Calculated properties

second transition state in the aqueous cleavage of the Si-O bond of Si-OH at a corner of the cube Si8O12, whose other corners bear H (a cluster model of SiO2) by HF2⁻, 3 further explicit waters, etchant at 1 mol/L, associative path; at this point: 2 H transfers | B3LYP-D4/C-PCM | Si–O distance to the leaving group: 1.711 angstrom | abs(ν_imag): 611 1/cm
INT3 species formed when aqueous H3PO4 cleaves the Si-O bond of the SiO2 cluster model SiF3-OSi(OH)3, 6 further explicit waters, etchant at 1 mol/L, associative path; at this point: adduct | B3LYP-D4/C-PCM | Si–O distance to the leaving group: 1.872 angstrom
TS2 structure on the Si–O cleavage pathway of Si(OH)2F-OSi(OH)3 (a molecular model of SiO2) reacting with H3PO4 in water, 1 further explicit water, etchant at 1 mol/L, associative path; at this point: H transfer | B3LYP-D4/C-PCM | Si–O distance to the leaving group: 1.878 angstrom | abs(ν_imag): 550 1/cm
fifth transition state in the aqueous cleavage of the Si-O bond of Si(OH)3-OGa(OH)2(H2O) (a cluster model of a silicate of Ga) by HF with H3O⁺, 3 further explicit waters, etchant at 1 mol/L, its parts already together, associative path; at this point: Si-O breaks | B3LYP-D4/C-PCM | Si–O distance to the leaving group: 2.743 angstrom | abs(ν_imag): 59 1/cm
intermediate (INT) along the aqueous-phase pathway for Si–O bond breaking by the OH⁻ anion in the Si(OH)3-OSi(OSiH3)3 cluster model of SiO2, 3 further explicit waters, etchant at 1 mol/L, associative path; at this point: adduct | B3LYP-D4/C-PCM | Si–O distance to the leaving group: 1.768 angstrom
an intermediate of the gas-phase ligand exchange Co(acac)2 + SiCl4 → Co(acac)Cl + SiCl3OC(CH3)(CHC(CH3)(O)), quartet, with both the old and the new bonds; acac: acetylacetonate | ωB97X-D3(BJ) | distance between the Si and O atoms that become bonded in the reaction: 1.69 angstrom | Si–O Mayer BO (bond made in the reaction): 0.94
intermediate in the aqueous cleavage of the Si-O bond of SiF-O at a corner of the cube Si8O12, whose other corners bear H (a cluster model of SiO2) by H3PO4, 3 further explicit waters, etchant at 1 mol/L, associative path; at this point: adduct | B3LYP-D4/C-PCM | Si–O distance to the leaving group: 1.648 angstrom
fourth intermediate in the aqueous cleavage of the Si-O bond of Si(NH2)2(OH)-OSiH3 (a cluster model of silicon oxynitride) by HF with HCl, 3 further explicit waters, etchant at 1 mol/L, its parts already together, associative path; at this point: adduct | B3LYP-D4/C-PCM | Si–O distance to the leaving group: 1.717 angstrom | internuclear separation R(Si–F) of the new bond: 1.700 angstrom | ∠(new bond, bond to LG): 94 deg
first intermediate in the aqueous cleavage of the Si-O bond of Si(CH3)(OH)2-OSi(OH)3 (a cluster model of a low-k organosilicate) by H2F3⁻, 3 further explicit waters, etchant at 1 mol/L, associative path; at this point: adduct | B3LYP-D4/C-PCM | Si–O distance to the leaving group: 1.690 angstrom | internuclear separation R(Si–F) of the new bond: 1.747 angstrom | ∠(new bond, bond to LG): 91 deg
the third transition state in the aqueous cleavage of the Si-O bond of Si-OH at a corner of the cube Si8O12, whose other corners bear H (a cluster model of SiO2) by water, 3 further explicit waters, in pure water, associative path; at this point: 2 H transfers | B3LYP-D4/C-PCM | Si–O distance to the leaving group: 1.785 angstrom | abs(ν_imag): 687 1/cm
first transition state in the aqueous cleavage of the Si-O bond of Si(OH)3-OH by acid hydrolysis with H3O⁺, no further explicit waters, etchant at 1 mol/L, associative path; at this point: Si-O forms | B3LYP-D4/C-PCM | Si–O distance to the leaving group: 1.755 angstrom | abs(ν_imag): 68 1/cm | r(Si–O, forming): 2.926 angstrom | angle between the forming bond and the leaving-group bond: 162 deg
the second transition state in the aqueous cleavage of the Si-O bond of Si(OH)2F-OSiH3 (a cluster model of SiO2) by H3PO4, no further explicit waters, etchant at 1 mol/L, associative path; at this point: H transfer | B3LYP-D4/C-PCM | Si–O distance to the leaving group: 1.803 angstrom | abs(ν_imag): 409 1/cm
fourth intermediate in the aqueous cleavage of the Si-O bond of SiF3-OHf(OH)3 (a cluster model of a silicate of Hf) by water (helped by H3PO4), 3 further explicit waters, etchant at 1 mol/L, associative path; at this point: adduct | B3LYP-D4/C-PCM | Si–O distance to the leaving group: 1.872 angstrom
saddle point for the gas-phase Si(NH2)(OCH3)3 + NH3 → Si(NH2)2(OCH3)2 + CH3OH protonolysis reaction, on the singlet potential energy surface | ωB97X-D3(BJ) | breaking Si–O bond length: 1.97 angstrom | Si-O Mayer bond order (breaking bond): 0.66 | breaking H–N bond length: 1.25 angstrom | H-N Mayer bond order (breaking bond): 0.50 | length of the developing silicon–nitrogen bond: 1.87 angstrom | BO_Mayer(Si–N) of the forming bond: 0.84
Int-1 of aqueous Si–O bond breaking in the SiO2 model cluster SiF3–OSiH3 by H2O2 (no O–O cleavage), 3 further explicit waters, etchant at 1 mol/L, associative path; at this point: adduct | B3LYP-D4/C-PCM | Si–O distance to the leaving group: 1.640 angstrom
transition state 2 of the Si(OH)F2-OSi(OH)3 + H2F3⁻ reaction in aqueous solution (Si–O scission, cluster model of SiO2), 3 further explicit waters, etchant at 1 mol/L, associative path; at this point: H transfer | B3LYP-D4/C-PCM | Si–O distance to the leaving group: 1.633 angstrom | abs(ν_imag): 538 1/cm
first intermediate in the aqueous cleavage of the Si-O bond of Si(OH)3-OSi(CH3)3 (a cluster model of a silylated oxide or low-k film) by HF with H3O⁺, 3 further explicit waters, etchant at 1 mol/L, its parts already together, associative path; at this point: adduct | B3LYP-D4/C-PCM | Si–O distance to the leaving group: 1.661 angstrom | internuclear separation R(Si–F) of the new bond: 1.690 angstrom | ∠(new bond, bond to LG): 95 deg
the first transition state in the aqueous cleavage of the Si-O bond of Si(OSiH3)2(SiH3)-OSiH3 (a cluster model of silicon's native oxide) by H3PO4, 3 further explicit waters, etchant at 1 mol/L, associative path; at this point: Si-O forms | B3LYP-D4/C-PCM | Si–O distance to the leaving group: 1.703 angstrom | abs(ν_imag): 68 1/cm | r(Si–O, forming): 2.157 angstrom | angle between the forming bond and the leaving-group bond: 179 deg
second transition state in the aqueous acid hydrolysis of the Si-O bond of Si(OSiH3)(OH)2-OSiH3 (a cluster model of SiO2) by H3O⁺, no further explicit waters, etchant at 1 mol/L, associative path; at this point: Si-O breaks | B3LYP-D4/C-PCM | Si–O distance to the leaving group: 2.361 angstrom | abs(ν_imag): 129 1/cm
the second intermediate in the aqueous cleavage of the Si-O bond of Si(OSiH3)(OH)2-OH (a cluster model of SiO2) by H3PO4 with H3O⁺, 3 further explicit waters, etchant at 1 mol/L, its parts already together, associative path; at this point: adduct | B3LYP-D4/C-PCM | Si–O distance to the leaving group: 1.899 angstrom
first transition state in the aqueous cleavage of the Si-O bond of Si(OH)F2-OH by HF with H3PO4, 3 further explicit waters, etchant at 1 mol/L, its parts already together, associative path; at this point: Si-F forms | B3LYP-D4/C-PCM | Si–O distance to the leaving group: 1.634 angstrom | abs(ν_imag): 170 1/cm | r(Si–F, forming): 2.225 angstrom | angle between the forming bond and the leaving-group bond: 81 deg
transition state in the aqueous cleavage of the Si-O bond of Si(C(CH3)3)(CH3)2-OSiH3 (a cluster model of a silylated oxide or low-k film) by water, 3 further explicit waters, in pure water, direct path with no adduct; at this point: Si-O forms, Si-O breaks and 4 H transfers | B3LYP-D4/C-PCM | Si–O distance to the leaving group: 2.771 angstrom | abs(ν_imag): 99 1/cm | r(Si–O, forming): 1.846 angstrom | angle between the forming bond and the leaving-group bond: 159 deg
intermediate in the aqueous cleavage of the Si-O bond of SiH3-OH by water, 3 further explicit waters, in pure water, associative path; at this point: adduct | B3LYP-D4/C-PCM | Si–O distance to the leaving group: 1.847 angstrom
transition state 3 of H3O⁺-promoted hydrolytic cleavage of the Si-O bond in the SiO2 model cluster Si(OSiH3)F2-OSiH3, aqueous, 6 further explicit waters, etchant at 1 mol/L, associative path; at this point: H transfer | B3LYP-D4/C-PCM | Si–O distance to the leaving group: 1.833 angstrom | abs(ν_imag): 424 1/cm
the first transition state in the aqueous cleavage of the Si-O bond of SiF3-OSn(OH)3 (a cluster model of a silicate of Sn) by F⁻, 3 further explicit waters, etchant at 1 mol/L, associative path; at this point: Si-F forms | B3LYP-D4/C-PCM | Si–O distance to the leaving group: 1.579 angstrom | abs(ν_imag): 163 1/cm | r(Si–F, forming): 2.293 angstrom | angle between the forming bond and the leaving-group bond: 85 deg
third transition state for neutral hydrolysis of the Si-O bond of SiF3-OSi(OH)3, a cluster model of SiO2, in pure water, 4 further explicit waters, in pure water, associative path; at this point: H transfer | B3LYP-D4/C-PCM | Si–O distance to the leaving group: 1.859 angstrom | abs(ν_imag): 530 1/cm
IM3 of F⁻-mediated Si-O bond scission in the SiF3-OSi(OH)3 cluster (SiO2 model) in aqueous solution, 6 further explicit waters, etchant at 1 mol/L, associative path; at this point: adduct | B3LYP-D4/C-PCM | Si–O distance to the leaving group: 1.738 angstrom
the second intermediate in the aqueous cleavage of the Si-O bond of Si(OH)F2-OSiH3 (a cluster model of SiO2) by water, 4 further explicit waters, in pure water, associative path; at this point: adduct | B3LYP-D4/C-PCM | Si–O distance to the leaving group: 1.662 angstrom
the second intermediate in the aqueous cleavage of the Si-O bond of Si(CH3)2(OH)-OSi(OH)3 (a cluster model of a low-k organosilicate) by H2PO4⁻, 3 further explicit waters, etchant at 1 mol/L, associative path; at this point: adduct | B3LYP-D4/C-PCM | Si–O distance to the leaving group: 1.710 angstrom
transition state 2 of the SiH(GeH3)2-OH + HF2⁻ reaction in aqueous solution (Si–O scission, cluster model of SiGe), 3 further explicit waters, etchant at 1 mol/L, associative path; at this point: Si-O breaks and 2 H transfers | B3LYP-D4/C-PCM | Si–O distance to the leaving group: 1.967 angstrom | abs(ν_imag): 602 1/cm
second transition state in the aqueous cleavage of the Si-O bond of Si(OH)2-O in the ring Si(OH)2O(SiH2O)4 (a cluster model of SiO2) by HF2⁻ with NH4⁺, 3 further explicit waters, etchant at 1 mol/L, its parts already together, associative path; at this point: H transfer | B3LYP-D4/C-PCM | Si–O distance to the leaving group: 1.898 angstrom | abs(ν_imag): 117 1/cm
the fourth transition state in the aqueous cleavage of the Si-O bond of SiF3-OSi(OH)3 (a cluster model of SiO2) by acid hydrolysis with H3O⁺, 4 further explicit waters, etchant at 1 mol/L, associative path; at this point: Si-O breaks | B3LYP-D4/C-PCM | Si–O distance to the leaving group: 2.196 angstrom | abs(ν_imag): 124 1/cm